an N vacancy near the interface of Si3N4 on the polar faces of GaN (3.9 Å into the GaN from interface 1, the Ga face, (0001), of GaN against Si3N4, total charge +2, reaction: H in the N vacancy → the vacancy + H on a nearby anion) was studied in HSE06 (remark: one path at one site in one model; a higher saddle may be missing; the products have a lower arrangement; not checked against measurements), where its ETS − EFS equals 1.11 eV.
A surface Hf atom (bonded to 4 O, and to Br of the adsorbate; 0.8 Å below the adsorbate-free surface's top heavy atom) beside reacted HBr (split into Br (on Hf) and H (on O)) on bare, unpassivated (001) surface of the monoclinic polymorph of HfO₂ (surface coverage 0.95 nm⁻²) was studied in HSE06 ΔSCF on r2SCAN+rVV10 geometries (remark: its lab check passed, but had no case like this; the surface is metastable, as it has a lower form; other products may be lower; less sure for a transition metal in a compound), where its Hf 4f7/2 binding energy shift relative to the substrate peak equals -0.07 eV.
Within RPBE//r2SCAN+rVV10, the etch step (*O)SiF3 + HF(g) + H2O(g) → *OH + H2O(g) + SiF4(g) (HF breaking the last Si-O back bond, with H2O as the proton's relay; once the site has reacted with 2 HF) on amorphous SiO2 with 1.4 free OH per nm² (at the Si that starts bonded to F at 1.56, F at 1.57, F at 1.58 and O at 1.59 Å, whose 1.59 Å bond breaks, 1.45 nm² cell) (remark: not checked against measurements; a lower adsorbed state, with the proton already passed, may exist; one patch of a glass that a learned potential made; one site of one small amorphous model; the surface is metastable, as it has a lower form) is found to have a co-adsorption energy of the two reactant molecules (negative if bound) of -0.68 eV.
A B vacancy (VB) in cubic boron monoarsenide [F4̄3m, No. 216] (total magnetization (μB): 2 for q = -1, 1 for q = -2) was studied in DD-r2SCAN (remark: the spin is unsure), where its (−/2−) thermodynamic transition level above the valence band edge equals 1.15 eV and its (−/2−) thermodynamic transition level below the conduction band edge equals 0.73 eV.
Within CCSD(T)//PBE0-D3(BJ), the gas-phase reaction Ru(CH2CHCH2)2(cod) → Ru(cyclo[CH2CH2CHCHCH2CHCHCH])(CH2CHCH2) + CH3CHCH2 (cod: 1,5-cyclooctadiene) (remark: the same calculation in ωB97M-V missed its lab check on main-group barriers) is found to have a one-step enthalpy of activation, 298 K of 263.3 kJ mol⁻¹.
gaseous SeCl(NH2) (name: amidochloroselenium) was studied in PBE0-D3(BJ)//ωB97X-D3(BJ) (remark: not checked against measurements), where its vertical ionisation energy (VIE) equals 9.00 eV, its adiabatic ionization energy equals 8.63 eV, its adiabatic EA (anion relaxes to weakly associated fragments) equals 1.73 eV and its anion VDE (anion is a weakly bound complex of fragments) equals 3.96 eV.
Within r2SCAN, an O atom (bonded to 1 In, 1 Ga and 2 Zn; 3.11 Å from the defect) at an O vacancy holding one H (charge +1; as H on metal; the missing O was bonded to 1 In, 1 Ga and 2 Zn; nearest metals Ga at 1.9 Å, Zn at 2.1 Å, Zn at 2.5 Å, In at 2.6 Å and Ga at 3.5 Å) in a-InGaZnO₄ obtained at a quenching rate of 3 K ps⁻¹ (remark: not checked against measurements; a learned potential made the glass; without the cell's charged background, about 0.2 eV higher per unit of positive charge; with the core hole its sign may differ) is found to have an initial-state O 1s core-level binding energy shift relative to the O average in the defect-free film of 0.00 eV and a defect-induced initial-state shift in the O 1s binding energy of the same atom of 0.03 eV.
SiClN(C(CH3)(NCH3))(CH3) adsorbed on Si-terminated CoSi2(111) was studied in rev-vdW-DF2, where its Bader charge on the adsorbate (net) equals -0.19 e, its adsorption-induced work function change at a coverage of one adsorbate per 1.12 nm² equals -1.39 eV and its largest harmonic frequency of the adsorbed species equals 3072 cm^-1.
Within scalar-relativistic PBE0, the Fe + Ge system (two neutral atoms in free space) (state: lowest found, energy reference: free atoms) (remark: not checked against measurements) is found to have a two-body interaction energy at 2 Å separation of -1.489 eV.
Within RPBE//r2SCAN+rVV10, the reaction SiH2Cl* → SiH2* + Cl* (decomposition of an adsorbed fragment; the group's Cl moves to a surface Si atom that is three or more bonds from its site, and its Si atom bonds to a surface Si atom that is two bonds from its site) at the two atoms of one dimer (Si-SiH2Cl and Si-Cl) on otherwise clean Si(001) 2×1 surface with one P atom in the nearest equivalent outermost-layer site not bonded to the site (surface cell area 2.36 nm²) (remark: r2SCAN+rVV10 missed its lab check on barriers; a state with two lone dangling bonds may have a lower, spin-polarized form) is found to have an activation barrier from the start of the path of 0.71 eV and an overall activation energy, largest rise from any state to a later one of 0.81 eV.
Within HSE06, interstitial Ta in diamond cubic Si [Fd-3m] (charge 0, spin 1/2, about C3v symmetry, nucleus: Ta with 10 Si at 2.45 to 2.81 Å, part of the defect and with the most spin) (remark: transition-metal guests' couplings missed their lab check; sensitive to the k-mesh; much of the isotropic part may be the PAW potential's error; the PAW potential made test molecules' isotropic parts too large; rough, as it's sensitive to the k-mesh; the orbital term is left out, and may be large; the isotropic part lacks core polarization; in a test radical the isotropic part was over 25% off the all-electron value) is found to have an isotropic hyperfine coupling constant of ¹⁸¹Ta of -73.4 MHz.
An N atom (bonded to 3 Si at 1.68 to 1.73 Å; 6.8 Å into the amorphous Si3N4 from the interface) in a stack of SiO₂/Si₃N₄ interface model 2 was studied in PBEsol ΔSCF on HSE06 geometries (remark: atoms' shifts narrowly missed their lab check; one small model of the interface), where its core-level shift (CLS) of N 1s from its mean binding energy at interior sites of the amorphous Si₃N₄ equals -0.03 eV, its initial-state contribution to the N 1s core-level shift relative to the mean line inside the amorphous Si₃N₄ equals -0.07 eV and its final-state (relaxation) component of the N 1s chemical shift referenced to the mean peak position inside the amorphous Si₃N₄ equals 0.04 eV.
Within r2SCAN+rVV10, O3 adsorbed on bare C54-TiSi2(001) (coverage 0.64 per nm², reacted: split into 3 × O (on Si and Ti), 2 O-O bonds opened) (remark: may include a relaxation of the slab itself; the thin slab distorts; the surface is metastable, as it has a lower form) is found to have a summed Bader charge over the original adsorbate atoms of -4.60 e and an adsorption-induced work function change of 0.45 eV.
the gas-phase reaction RuCp(dmpd) + NH3 → RuCp(NH2) + Hdmpd (dmpd: 2,4-dimethylpentadienyl) was studied in transition-state theory on PBE0-D3(BJ) (remark: not checked against measurements; the saddle lies below the separated products; the barrier from the reactants' complex may be much higher), where its log10 of the pseudo-first-order rate constant in s⁻¹ at 100 Pa of co-reactant and 200 °C equals -13.3, its log10 of the pseudo-first-order rate constant in s⁻¹ at 100 Pa of co-reactant and 300 °C equals -9.3 and its log10 of the pseudo-first-order rate constant in s⁻¹ at 100 Pa of co-reactant and 400 °C equals -6.4.
An N atom (in C3H9AlN; bonded to 3 C and Al) of reacted AlH3(NMe3) (split into C3H9AlN (on Ir) and 3 × H (on Ir)) on Ir(111) (clean surface) (surface coverage 0.98 nm⁻²) was studied in r2SCAN ΔSCF on r2SCAN+rVV10 geometries (remark: not checked against measurements; other products may be lower), where its initial-state part of the N 1s shift (relative to N bonded to 3 C and Al in gaseous AlH3(NMe3), after adding the adsorbate-free surface's work function) equals 3.10 eV.
An Ir-on-Ga substitution (IrGa) in wurtzite gallium(III) nitride (total magnetization (μB): 0 for q = +2, 1 for q = +1) was studied in r2SCAN + one-dimensional multiphonon theory with HSE06 coupling (remark: from an extrapolated curve; other routes probably dominate; such values missed their lab check badly, and real capture can be far faster), where its electron capture cross section by direct multiphonon emission at 300 K for the defect in charge state +2 equals 3.7e-18 cm².